Simulation summary

Ba3SSe2 (P-3m1) (+1% biaxial strain in the (11-20) plane) was studied in DFT-PBEsol, where its calculated lowest direct bandgap equals 1.998 eV.